Calculated properties

Compound	Symmetry	Case	Theory	Remark	Result
trigonal Pd2Al3	#164	substitutional Cl (Cl_Pd) in the off-centre configuration	r2SCAN + defect scattering theory	not checked against measurements	residual resistivity in the dilute limit (averaged over directions) 26.3 μΩ cm per at.%; residual resistivity in the dilute limit (along a) 22.7 μΩ cm per at.%; residual resistivity in the dilute limit (along c) 33.6 μΩ cm per at.%
reaction of adsorbed Mo(NH)Br3 to form adsorbed Mo(HBr)NBr2 at the molybdenum/nitrogen-terminated (001) face of beta-phase Mo2N	-	-	optB88-vdW//rev-vdW-DF2	this method puts whole depositions too far uphill; the program warned about an electronic state; a bond is so stretched that an adsorbate may be little more than its pieces	reaction energy (each species adsorbed separately) 2.07 eV
free-standing (-101) slab of monoclinic (P21/c) Hf0.5Zr0.5O2 with 8 cation layers	-	Hf and Zr in alternate planes, with 3 HF taken up on each face per 35 Å² cell	one-shot HSE06 on r2SCAN+rVV10 orbitals and geometries	not checked against measurements; sensitive to the arrangement of H	change in ionisation energy from the bare film (from the bulk band edge, mean of both faces) 1.35 eV
gaseous GaCl(NH2)2⁺	-	doublet, cation of: diamidochlorogallium	ωB97X-D3(BJ)	-	Hirshfeld charge on the Ga atom 0.69 e; Hirshfeld charge on the Cl atom -0.09 e; least positive Hirshfeld charge on one amido ligand -0.01 e; most positive Hirshfeld charge on one amido ligand 0.41 e; Hirshfeld spin population on the Ga atom 0.02; Hirshfeld spin population on the Cl atom 0.00
one N atom replacing one O atom in amorphous In-Zn oxide (In:Zn atomic ratio 1:5)	-	at an O site originally bonded to Zn at 1.96 Å, Zn at 1.98 Å, Zn at 2.00 Å, In at 2.23 Å	r²SCAN	a learned potential made the glass; not checked against measurements, and a related check on crystals missed; a single hole may be bound too weakly; one site in one model; in a larger cell the conduction band may take its electrons	transition level below conduction band (0/-1) 0.20 eV; transition level above valence band (0/-1) 0.66 eV
reaction Al(N(CH3)2)(EtCp)* → Al(EtCp)* + N(CH3)2* on Al-terminated RuAl(100)	-	-	r2SCAN+rVV10//rev-vdW-DF2	the same calculation in rev-vdW-DF2 missed its lab check	activation barrier from the adsorbed reactant 1.21 eV
substitutional Zn on one Si site 4.5 Å below the Si-terminated IrSi(011) surface	-	axes b < a < c	rev-vdW-DF2	this method missed its lab check on pure metals	substitution energy (Zn taken from solid Zn, Si returned to solid Si) 1.66 eV
wurtzite GaN	#186	Ga on the N site (Ga_N), charge +3, spin 1/2, about Cs symmetry, nucleus: Ga with 3 N at 1.85 to 1.99 Å and 1 Ga at 2.39 Å, 2.39 Å from the atom with the most spin, mean of 2 alike	DD-PBE0 on HSE06 geometries	this charge is never the stable one; the isotropic part lacks core polarization	isotropic ⁶⁹Ga hyperfine coupling a 50.6 MHz; axial ⁶⁹Ga hyperfine coupling b (A∥ = a + 2b) 17.4 MHz
SF6 adsorbed on the bare a-InGaZnO4 surface (a = amorphous)	-	coverage 0.86 per nm², intact	ωB97M-V//r2SCAN+rVV10	not checked against measurements; one small patch, and a learned potential made the glass	adsorption energy (negative if bound) -0.44 eV
aqueous-phase conversion of [In(H2O)6]³⁺ to [InBr(H2O)5]²⁺ by coordination of Br⁻ and loss of H2O	-	-	ωB97M-V/SMD//B3LYP-D4 with no outer waters	this method missed its lab check; the method's mean absolute error on like measurements is 8.1 log units	log10 of the binding constant at 25 °C 11.4; standard Gibbs energy of reaction at 25 °C -65.1 kJ/mol
pristine monoclinic HfO2(-111) slab after adding 6.9 HF per nm² as adsorbate	-	removal of one surface atom as H2O(g), 1.31 nm² cell	RPBE//r2SCAN+rVV10	not checked against measurements; a rebuilt layer, which a real surface needn't reach; an upper bound	removal energy (at the easiest site found, with any ligands taken from the surface) 0.81 eV
gaseous RhFCl	-	name: chlorofluororhodium	ωB97M-V//ωB97X-D3(BJ)	the doublet is spin-contaminated, so the true gap may differ much	electronic energy of the doublet relative to the quartet 0.48 eV
alpha-quartz SiO2	#154	complex formed by a vacant O site and Mg replacing Si (Va_O–Mg_Si), charge -1, spin 1/2, about C1 symmetry, nucleus: O with 2 Si at 1.62 Å, 1.62 Å from the atom with the most spin	DD-PBE0 on HSE06 geometries	-	isotropic ¹⁷O hyperfine coupling a -81.5 MHz; axial ¹⁷O hyperfine coupling b (A∥ = a + 2b) -6.60 MHz; quadrupole coupling eQVzz/h of ¹⁷O -5.70 MHz; net spin on the atom (in its Voronoi cell) 0.048 electrons
reaction RuO(EtCp)* → RuO* + (EtCp)* on Ru(0001)	-	-	optB88-vdW//rev-vdW-DF2	the same calculation in rev-vdW-DF2 missed its lab check; DFT didn't follow the whole path	activation barrier from the adsorbed reactant 1.25 eV
H-terminated Si0.5Ge0.5(100)-(2×1) surface with one H per dimer atom	-	etch step (*Ge)(*Si)SiF2 + HF(g) → (*Si)SiF3 + *GeH (HF breaking the Si-Ge back bond; once the site has reacted with 1 HF), at a site where one Si atom starts bonded to F at 1.60, F at 1.60, Si at 2.35, Ge at 2.38 Å, 1.22 nm² cell	r2SCAN+rVV10	one random arrangement of the alloy	length of the new Si-F bond in the product 1.58 Å; length of the new Ge-H bond in the product 1.54 Å
4H-SiC	#186	Fe replacing Si (Fe_Si), in its lowest form at each charge	DD-r2SCAN	the spin is unsure; not checked against measurements	lowest principal value of the elastic dipole (positive if it expands the crystal) (charge +1, Fermi level at the valence band top) 1.8 eV; middle principal value of the elastic dipole (positive if it expands the crystal) (charge +1, Fermi level at the valence band top) 1.8 eV; highest principal value of the elastic dipole (positive if it expands the crystal) (charge +1, Fermi level at the valence band top) 6.0 eV